Relaxed structures from a DFT study of Zn on Si's site at the 90° Shockley partial in Si (Fd-3m)

They can include metastable forms and reference structures, such as a clean host or a free molecule. Learned potentials proposed many of the starting structures, and made any amorphous part.

The defect in the dipole's cell (Si575Zn, charge -2), relaxed in r2SCAN:
576
Lattice="18.8602 -18.9094 0.0129 21.0645 18.9094 -0.0214 0 0 15.3992" pbc="T T T"
Si 19.639 -16.15 0.02
Si 21.826 -15.35 0.02
Si 15.061 -13.011 0.03
Si 21.736 -12.991 0.015
Si 17.28 -12.209 0.02
Si 23.921 -12.162 0.013
Si 17.261 -9.842 0.016
Si 23.9 -9.82 0.009
Si 19.485 -9.054 0.012
Si 19.519 -6.693 0.013
Si 26.13 -6.699 0.002
Si 8.26 -5.885 0.011
Si 15.069 -5.897 0.007
Si 21.746 -5.903 0.009
Si 28.342 -5.929 0.024
Si 28.391 -3.584 0.035
Si 15.168 -3.531 0.005
Si 21.853 -3.544 0.008
Si 3.679 -2.76 0.02
Si 17.442 -2.756 0.005
Si 24.086 -2.754 0.001
Si 17.74 -0.407 0.013
Si 1.079 0.394 0.031
Si 19.978 0.396 -0.005
Si 20.261 2.746 0.006
Si 34.02 2.705 0.045
Si 7.34 2.79 0.002
Si 13.744 2.893 0.017
Si 22.511 3.54 0.006
Si 15.954 3.604 0.007
Si 29.383 5.814 0.03
Si 16.016 5.939 0.01
Si 22.622 5.899 0.004
Si 18.227 6.708 0.003
Si 24.868 6.671 0.008
Si 31.626 6.659 0.026
Si 24.896 9.04 0.004
Si 11.644 9.062 -0.008
Si 18.249 9.054 0.006
Si 13.849 9.827 0.026
Si 20.458 9.845 -0.002
Si 27.133 9.822 0.016
Si 20.423 12.2 -0.004
Si 27.104 12.198 0.002
Si 16.021 12.944 -0.009
Si 22.632 12.991 -0.005
Si 22.535 15.351 -0.007
Si 18.11 16.127 -0.012
Si 3.345 -0.4 0.081
Si 7.629 0.427 0.071
Si 29.327 3.409 0.08
Si 13.828 12.159 0.06
Si 30.602 -2.837 0.163
Si 13.349 0.611 0.263
Si 31.142 -0.592 0.685
Si 11.134 0.616 1.255
Si 33.362 -0.576 1.663
Si 11.719 -3.427 1.806
Si 10.578 2.867 1.76
Si 16.307 -16.145 1.943
Si 18.511 -15.353 1.945
Si 18.416 -12.994 1.94
Si 25.024 -12.959 1.923
Si 13.862 -12.253 1.94
Si 20.623 -12.202 1.938
Si 13.904 -9.868 1.932
Si 20.596 -9.846 1.934
Si 27.189 -9.819 1.908
Si 16.134 -9.056 1.941
Si 29.406 -9.093 1.927
Si 9.438 -9.045 1.944
Si 22.803 -9.046 1.935
Si 29.404 -6.773 1.935
Si 16.171 -6.683 1.942
Si 22.832 -6.697 1.933
Si 9.435 -6.641 1.932
Si 18.415 -5.904 1.939
Si 25.045 -5.917 1.926
Si 11.687 -5.826 1.87
Si 25.134 -3.568 1.928
Si 4.833 -3.538 1.949
Si 18.521 -3.541 1.941
Si 33.752 -2.873 1.928
Si 20.771 -2.751 1.931
Si 14.057 -2.702 1.909
Si 21.048 -0.4 1.913
Si 27.597 -0.45 1.886
Si 23.319 0.388 1.864
Si 37.7 0.4 1.915
Si 23.625 2.739 1.919
Si 4.075 2.761 1.934
Si 16.967 2.755 1.937
Zn 32.697 3.36 1.92
Si 19.194 3.544 1.933
Si 25.919 3.483 1.917
Si 6.226 3.607 1.905
Si 12.712 3.729 1.922
Si 32.713 5.772 1.919
Si 19.299 5.899 1.929
Si 25.998 5.861 1.922
Si 12.735 6.036 1.931
Si 14.95 6.738 1.935
Si 21.525 6.693 1.928
Si 8.341 6.768 1.862
Si 28.273 9.02 1.939
Si 14.954 9.066 1.947
Si 21.558 9.053 1.927
Si 17.154 9.847 1.93
Si 23.784 9.841 1.926
Si 17.117 12.19 1.928
Si 23.756 12.206 1.924
Si 19.311 12.984 1.923
Si 25.98 13.004 1.927
Si 19.212 15.332 1.915
Si 21.396 16.142 1.916
Si 21.072 18.501 1.926
Si 31.596 -6.003 2.022
Si 27.344 -2.797 1.958
Si 7.056 -2.706 1.956
Si 14.53 -0.374 2.01
Si 4.477 0.413 2.001
Si 16.747 0.4 1.961
Si 30.395 2.622 2.042
Si 28.263 6.619 1.961
Si 31.582 -3.677 2.091
Si 6.79 -0.34 2.107
Si 29.765 0.354 2.314
Si 11.233 -0.343 3.463
Si 34.271 0.37 3.689
Si 9.468 3.684 3.695
Si 15.054 -13.026 3.847
Si 26.09 -9.07 3.84
Si 12.775 -9.035 3.845
Si 12.792 -6.636 3.827
Si 24.074 -2.761 3.849
Si 10.658 -2.649 3.754
Si 24.293 -0.406 3.827
Si 36.56 -0.424 3.789
Si 1.099 0.402 3.845
Si 26.507 0.37 3.776
Si 33.989 2.722 3.806
Si 13.686 2.782 3.828
Si 22.525 3.536 3.845
Si 22.633 5.901 3.848
Si 9.45 6.008 3.764
Si 31.625 6.645 3.83
Si 24.882 6.677 3.843
Si 24.914 9.054 3.846
Si 20.414 12.19 3.849
Si 27.148 12.247 3.847
Si 22.621 12.982 3.846
Si 22.517 15.339 3.841
Si 18.113 16.143 3.839
Si 19.644 -16.147 3.869
Si 21.829 -15.344 3.87
Si 21.731 -12.993 3.862
Si 17.275 -12.221 3.862
Si 23.924 -12.195 3.858
Si 10.542 -9.871 3.876
Si 17.262 -9.854 3.859
Si 23.891 -9.852 3.856
Si 19.485 -9.062 3.859
Si 19.521 -6.702 3.858
Si 26.095 -6.743 3.851
Si 28.31 -6.039 3.856
Si 15.053 -5.871 3.865
Si 21.744 -5.906 3.857
Si 8.323 -5.805 3.865
Si 28.333 -3.732 3.863
Si 21.849 -3.551 3.853
Si 34.817 -3.606 3.877
Si 15.128 -3.494 3.871
Si 8.309 -3.39 3.854
Si 3.654 -2.769 3.865
Si 17.421 -2.743 3.867
Si 3.331 -0.408 3.87
Si 17.724 -0.394 3.922
Si 13.43 0.425 3.901
Si 19.996 0.395 3.873
Si 20.273 2.746 3.855
Si 26.978 2.702 3.892
Si 7.295 2.893 3.857
Si 36.2 3.511 3.856
Si 15.902 3.553 3.857
Si 29.374 5.807 3.912
Si 15.993 5.905 3.86
Si 18.209 6.686 3.853
Si 11.642 6.774 3.852
Si 18.238 9.037 3.851
Si 11.639 9.094 3.859
Si 13.857 9.819 3.878
Si 20.447 9.834 3.852
Si 27.155 9.853 3.855
Si 13.843 12.141 3.91
Si 16.02 12.961 3.862
Si 30.466 -2.865 4.026
Si 29.308 3.4 3.957
Si 7.702 0.602 4.123
Si 29.906 -0.613 4.518
Si 9.906 0.607 5.124
Si 27.695 -0.615 5.52
Si 10.445 2.851 5.627
Si 11.71 -3.436 5.74
Si 33.421 -0.428 5.703
Si 37.698 0.397 5.702
Si 8.355 6.748 5.714
Si 21.1 18.509 5.744
Si 16.318 -16.149 5.785
Si 18.52 -15.359 5.803
Si 18.411 -12.999 5.788
Si 25.022 -12.945 5.796
Si 13.937 -12.218 5.776
Si 20.618 -12.208 5.789
Si 20.588 -9.852 5.787
Si 13.912 -9.84 5.768
Si 27.195 -9.829 5.76
Si 16.147 -9.054 5.781
Si 22.796 -9.06 5.781
Si 29.4 -9.065 5.795
Si 9.429 -9.038 5.793
Si 16.179 -6.686 5.779
Si 22.819 -6.714 5.782
Si 29.399 -6.743 5.803
Si 9.43 -6.641 5.792
Si 31.603 -5.999 5.844
Si 18.423 -5.908 5.782
Si 25.029 -5.944 5.776
Si 11.681 -5.833 5.764
Si 4.817 -3.555 5.78
Si 25.092 -3.609 5.778
Si 18.532 -3.549 5.781
Si 27.301 -2.897 5.769
Si 20.781 -2.753 5.78
Si 33.705 -2.79 5.784
Si 7.026 -2.71 5.771
Si 14.017 -2.696 5.819
Si 21.063 -0.404 5.792
Si 4.315 0.407 5.821
Si 16.589 0.406 5.846
Si 23.301 0.4 5.774
Si 16.955 2.749 5.785
Si 4.078 2.772 5.782
Si 23.592 2.751 5.788
Si 19.19 3.537 5.777
Si 25.861 3.523 5.786
Si 32.892 3.486 5.772
Si 6.234 3.629 5.8
Si 12.658 3.584 5.754
Si 12.703 5.929 5.762
Si 19.297 5.896 5.777
Si 25.977 5.89 5.782
Si 32.78 5.865 5.76
Si 14.915 6.696 5.785
Si 21.526 6.684 5.774
Si 28.239 6.654 5.801
Si 14.937 9.035 5.8
Si 21.557 9.045 5.774
Si 28.262 9.042 5.788
Si 17.145 9.816 5.776
Si 23.784 9.829 5.772
Si 17.12 12.158 5.772
Si 23.751 12.195 5.768
Si 19.307 12.984 5.772
Si 25.973 12.989 5.771
Si 19.215 15.34 5.766
Si 21.402 16.145 5.767
Si 31.58 -3.677 5.897
Si 6.524 -0.375 5.883
Si 14.266 -0.335 5.947
Si 30.648 2.687 5.869
Si 31.233 0.375 6.165
Si 9.813 -0.374 7.309
Si 26.781 0.33 7.538
Si 10.408 -2.682 7.597
Si 24.457 -0.411 7.64
Si 34.514 0.376 7.597
Si 9.465 3.676 7.586
Si 9.441 5.998 7.641
Si 19.651 -16.149 7.723
Si 21.835 -15.348 7.723
Si 15.067 -13.002 7.711
Si 21.737 -12.99 7.713
Si 17.289 -12.208 7.717
Si 23.922 -12.161 7.712
Si 10.548 -9.87 7.715
Si 17.26 -9.841 7.713
Si 23.901 -9.819 7.709
Si 12.785 -9.059 7.697
Si 19.486 -9.055 7.712
Si 26.108 -9.037 7.686
Si 12.813 -6.672 7.676
Si 19.519 -6.694 7.712
Si 26.131 -6.698 7.701
Si 8.258 -5.88 7.714
Si 15.069 -5.9 7.706
Si 21.747 -5.903 7.709
Si 28.343 -5.93 7.724
Si 28.389 -3.584 7.731
Si 34.807 -3.633 7.684
Si 8.183 -3.508 7.7
Si 15.167 -3.533 7.705
Si 21.855 -3.544 7.709
Si 3.679 -2.76 7.72
Si 17.441 -2.758 7.706
Si 24.09 -2.754 7.701
Si 17.738 -0.408 7.714
Si 36.725 -0.408 7.66
Si 1.083 0.395 7.729
Si 19.977 0.396 7.696
Si 20.256 2.746 7.709
Si 27.031 2.693 7.665
Si 34.005 2.711 7.718
Si 7.341 2.791 7.7
Si 13.743 2.894 7.716
Si 29.347 3.425 7.737
Si 22.505 3.541 7.71
Si 36.224 3.54 7.701
Si 15.952 3.605 7.706
Si 29.367 5.824 7.719
Si 16.015 5.94 7.709
Si 22.62 5.899 7.705
Si 31.618 6.635 7.69
Si 11.646 6.74 7.683
Si 18.226 6.709 7.703
Si 24.866 6.674 7.707
Si 24.894 9.042 7.704
Si 11.645 9.062 7.691
Si 18.248 9.055 7.704
Si 13.85 9.827 7.726
Si 20.457 9.846 7.698
Si 27.132 9.822 7.714
Si 20.422 12.201 7.697
Si 27.104 12.199 7.702
Si 16.022 12.942 7.689
Si 22.631 12.992 7.695
Si 22.535 15.351 7.692
Si 18.104 16.136 7.688
Si 3.347 -0.4 7.781
Si 7.629 0.427 7.771
Si 13.827 12.16 7.759
Si 30.602 -2.851 7.858
Si 13.348 0.612 7.963
Si 31.141 -0.604 8.355
Si 11.134 0.616 8.954
Si 33.346 -0.602 9.36
Si 11.719 -3.427 9.506
Si 10.577 2.867 9.459
Si 16.323 -16.145 9.641
Si 18.526 -15.348 9.645
Si 18.421 -12.99 9.64
Si 25.024 -12.959 9.623
Si 13.897 -12.263 9.64
Si 20.628 -12.199 9.637
Si 13.891 -9.869 9.631
Si 20.598 -9.843 9.634
Si 27.189 -9.819 9.607
Si 16.131 -9.067 9.641
Si 29.407 -9.094 9.627
Si 9.435 -9.048 9.644
Si 22.806 -9.042 9.635
Si 29.403 -6.774 9.634
Si 16.166 -6.69 9.642
Si 22.836 -6.692 9.633
Si 9.434 -6.641 9.631
Si 18.413 -5.91 9.638
Si 25.052 -5.909 9.626
Si 11.687 -5.827 9.57
Si 25.145 -3.556 9.628
Si 4.833 -3.538 9.649
Si 18.519 -3.545 9.641
Si 33.75 -2.894 9.629
Si 20.77 -2.754 9.631
Si 14.056 -2.703 9.609
Si 21.049 -0.402 9.613
Si 27.618 -0.426 9.585
Si 23.321 0.388 9.564
Si 37.707 0.402 9.615
Si 23.625 2.738 9.619
Si 4.084 2.762 9.634
Si 16.963 2.755 9.637
Si 32.742 3.381 9.633
Si 19.187 3.545 9.633
Si 25.923 3.485 9.616
Si 6.233 3.608 9.605
Si 12.711 3.729 9.621
Si 32.718 5.798 9.623
Si 19.297 5.9 9.629
Si 25.994 5.864 9.621
Si 12.734 6.036 9.631
Si 14.949 6.738 9.635
Si 21.522 6.694 9.628
Si 8.342 6.768 9.562
Si 28.269 9.022 9.639
Si 14.954 9.066 9.646
Si 21.556 9.054 9.626
Si 17.154 9.846 9.629
Si 23.781 9.843 9.626
Si 17.117 12.188 9.627
Si 23.755 12.208 9.623
Si 19.31 12.987 9.622
Si 25.98 13.004 9.627
Si 19.209 15.339 9.614
Si 21.395 16.141 9.615
Si 21.08 18.501 9.626
Si 31.595 -6.007 9.723
Si 27.362 -2.784 9.658
Si 7.055 -2.703 9.656
Si 14.529 -0.375 9.709
Si 4.479 0.414 9.7
Si 16.746 0.4 9.661
Si 30.388 2.649 9.734
Si 28.259 6.621 9.662
Si 31.576 -3.682 9.794
Si 6.79 -0.338 9.806
Si 29.817 0.338 10.026
Si 11.233 -0.342 11.162
Si 34.247 0.339 11.38
Si 9.469 3.683 11.396
Si 26.091 -9.068 11.539
Si 12.791 -6.637 11.526
Si 24.078 -2.76 11.549
Si 10.658 -2.649 11.453
Si 24.299 -0.405 11.525
Si 36.564 -0.414 11.487
Si 1.105 0.402 11.545
Si 26.518 0.37 11.478
Si 33.979 2.708 11.528
Si 13.684 2.782 11.528
Si 22.519 3.537 11.541
Si 36.212 3.523 11.54
Si 22.631 5.901 11.546
Si 9.45 6.008 11.464
Si 24.88 6.678 11.544
Si 24.912 9.055 11.545
Si 20.413 12.19 11.547
Si 27.147 12.247 11.547
Si 22.621 12.982 11.546
Si 22.518 15.339 11.54
Si 18.108 16.147 11.539
Si 19.657 -16.146 11.566
Si 21.839 -15.342 11.567
Si 15.061 -13.017 11.565
Si 21.734 -12.991 11.564
Si 17.285 -12.219 11.564
Si 23.925 -12.193 11.558
Si 10.546 -9.877 11.568
Si 17.261 -9.853 11.561
Si 23.892 -9.85 11.556
Si 19.486 -9.063 11.559
Si 12.776 -9.038 11.551
Si 19.521 -6.703 11.558
Si 26.096 -6.741 11.551
Si 28.311 -6.037 11.556
Si 15.053 -5.873 11.565
Si 21.746 -5.906 11.556
Si 8.321 -5.8 11.561
Si 28.335 -3.729 11.566
Si 21.851 -3.551 11.552
Si 34.816 -3.613 11.581
Si 15.127 -3.496 11.57
Si 8.308 -3.387 11.551
Si 3.655 -2.769 11.564
Si 17.42 -2.745 11.567
Si 3.335 -0.408 11.569
Si 17.723 -0.395 11.621
Si 13.43 0.425 11.6
Si 19.994 0.394 11.571
Si 20.269 2.746 11.552
Si 26.993 2.699 11.581
Si 7.297 2.893 11.558
Si 15.9 3.553 11.558
Si 29.362 5.815 11.622
Si 15.993 5.905 11.559
Si 31.617 6.625 11.568
Si 18.208 6.687 11.553
Si 11.642 6.773 11.552
Si 18.237 9.037 11.551
Si 11.639 9.093 11.56
Si 13.857 9.817 11.579
Si 20.446 9.835 11.551
Si 27.153 9.853 11.557
Si 13.842 12.14 11.612
Si 16.021 12.955 11.562
Si 30.468 -2.865 11.732
Si 29.339 3.414 11.696
Si 7.703 0.602 11.823
Si 29.918 -0.61 12.242
Si 9.907 0.607 12.824
Si 27.697 -0.613 13.227
Si 10.446 2.85 13.328
Si 11.709 -3.436 13.439
Si 33.423 -0.438 13.416
Si 37.7 0.396 13.407
Si 8.356 6.747 13.414
Si 21.102 18.508 13.44
Si 16.317 -16.15 13.489
Si 18.52 -15.359 13.484
Si 18.411 -12.999 13.494
Si 25.022 -12.945 13.496
Si 13.938 -12.218 13.494
Si 20.619 -12.208 13.49
Si 20.588 -9.852 13.487
Si 13.913 -9.84 13.476
Si 27.195 -9.829 13.46
Si 16.147 -9.053 13.485
Si 22.796 -9.06 13.48
Si 29.4 -9.065 13.495
Si 9.428 -9.036 13.487
Si 16.18 -6.685 13.479
Si 22.819 -6.714 13.482
Si 29.398 -6.744 13.504
Si 9.43 -6.641 13.48
Si 31.602 -5.999 13.546
Si 18.423 -5.908 13.482
Si 25.029 -5.943 13.476
Si 11.68 -5.833 13.464
Si 4.818 -3.555 13.48
Si 25.093 -3.608 13.479
Si 18.532 -3.549 13.479
Si 27.303 -2.896 13.472
Si 20.781 -2.753 13.479
Si 33.705 -2.796 13.484
Si 7.026 -2.71 13.47
Si 14.017 -2.696 13.518
Si 21.064 -0.403 13.489
Si 4.317 0.406 13.522
Si 16.589 0.406 13.545
Si 23.301 0.4 13.471
Si 16.955 2.749 13.484
Si 4.079 2.772 13.483
Si 23.594 2.751 13.474
Si 19.19 3.537 13.476
Si 25.864 3.521 13.478
Si 32.9 3.488 13.503
Si 6.235 3.629 13.5
Si 12.658 3.583 13.455
Si 12.703 5.928 13.462
Si 19.297 5.896 13.476
Si 25.978 5.888 13.479
Si 32.782 5.866 13.495
Si 14.916 6.695 13.485
Si 21.526 6.684 13.473
Si 28.24 6.652 13.523
Si 14.937 9.035 13.5
Si 21.557 9.045 13.473
Si 28.262 9.041 13.488
Si 17.145 9.816 13.477
Si 23.783 9.829 13.472
Si 17.12 12.157 13.474
Si 23.751 12.195 13.468
Si 19.307 12.983 13.47
Si 25.973 12.989 13.47
Si 19.216 15.339 13.464
Si 21.403 16.144 13.466
Si 31.579 -3.678 13.605
Si 6.525 -0.375 13.583
Si 14.266 -0.335 13.646
Si 30.655 2.688 13.616
Si 31.242 0.375 13.892
Si 9.813 -0.374 15.009
Si 26.772 0.332 15.242
Si 10.408 -2.682 15.297
Si 24.453 -0.412 15.338
Si 34.535 0.387 15.281
Si 9.464 3.675 15.287
Si 9.441 5.998 15.341
Si 10.542 -9.861 15.404
Si 12.784 -9.056 15.403
Si 26.107 -9.038 15.386
Si 12.814 -6.672 15.375
Si 34.808 -3.631 15.388
Si 8.184 -3.512 15.398
Si 36.725 -0.424 15.358
Si 27.022 2.696 15.356
Si 36.214 3.527 15.386
Si 11.646 6.74 15.383
